{"formula": "Be6BPO4N4", "sg": "Pmn21", "xc": "r2SCAN+rVV10", "Fröhlich coupling α of the holes": 1.98, "binding of the holes' large polaron [meV]": 278.1, "mass of the holes' large polaron [mₑ]": 2.552, "static permittivity behind the polarons": 7.6, "mean energy of the longitudinal polar phonons [meV]": 137}